DFT results

ordered Sn0.25Ge0.75P (space group Pm)
functional: rev-vdW-DF2
total-energy difference E − E(ordered C2/m): 4.075 meV atom⁻¹

TaNbCN (space group Cm)
functional: MS-PBEl
remark: doubtful: it includes the strain energy of another functional's geometry
total-energy difference E − E(ordered C2/m): -1.086 meV atom⁻¹

SnTeS4 (space group P-1), P-1 order with 50% unlike pairs
functional: mBEEF
remark: doubtful: it includes the strain energy of another functional's geometry
total-energy difference E − E(ordered C2/m): -4.462 meV atom⁻¹

Ba2OHI (space group P1)
functional: SOGGA11
remark: doubtful: it includes the strain energy of another functional's geometry
total-energy difference E − E(ordered C2/m): 17.54 meV atom⁻¹

Sc2InGa2N5 (space group P1)
functional: PBEsol
total-energy difference E − E(ordered C2/m): 1.653 meV atom⁻¹

HfZr2CrC4 (space group P1), Cm order
functional: HSE03
remark: doubtful: it includes the strain energy of another functional's geometry
total-energy difference E − E(ordered C2/m): 6.790 meV atom⁻¹

ZrICl (space group P-1)
functional: LDA
remark: doubtful: it includes the strain energy of another functional's geometry
total-energy difference E − E(ordered C2/m): 0.171 meV atom⁻¹

RuTeCl (space group P-1), P-1 order with 62% unlike pairs
functional: rev-vdW-DF2
remark: doubtful: two programs disagree under rev-vdW-DF2
total-energy difference E − E(ordered C2/m): 24.72 meV atom⁻¹

Hf4CN2 (space group P1), P1 order with 25% unlike pairs
functional: HISS
remark: doubtful: it includes the strain energy of another functional's geometry
total-energy difference E − E(ordered C2/m): -25.80 meV atom⁻¹

PbMgSe2 (space group P4/mmm), P-1 order with 67% unlike pairs
functional: PBEsol
total-energy difference E − E(ordered C2/m): 63.74 meV atom⁻¹

Zr2VCo2Cu (space group P1)
functional: HSE06
remark: doubtful: it includes the strain energy of another functional's geometry
total-energy difference E − E(ordered C2/m): -7.070 meV atom⁻¹

Au8Ag2InGa (space group C2/m), Immm order
functional: HSE06
remark: doubtful: it includes the strain energy of another functional's geometry
total-energy difference E − E(ordered C2/m): 0.128 meV atom⁻¹

Y2SnTe4 (space group P1), Cm order
functional: HSE06
total-energy difference E − E(ordered C2/m): 5.234 meV atom⁻¹

Pb2Cd2SnSe5 (space group P-1), P-1 order with 60% unlike pairs
functional: HSE12s
remark: doubtful: it includes the strain energy of another functional's geometry
total-energy difference E − E(ordered C2/m): -10.08 meV atom⁻¹

FePt3Ni2 (space group P1), P1 order
functional: LDA
remark: doubtful: it includes the strain energy of another functional's geometry
total-energy difference E − E(ordered C2/m): -9.192 meV atom⁻¹

PbSnTe2 (space group P-1), P-1 order
functional: LDA
remark: doubtful: it includes the strain energy of another functional's geometry
total-energy difference E − E(ordered C2/m): 0.965 meV atom⁻¹